Calculated properties

Formula  Space group  Case  Theory  Ionization potential [eV]  experiment
rutile SnO2  P42/mnm  (110) surface, 6.8 Å film  r2SCAN  8.08  SnO2 (P42/mnm): ionisation energy 8.6 eV
Ge1 O3 Ti1  -  sheet  SCAN  6.02  -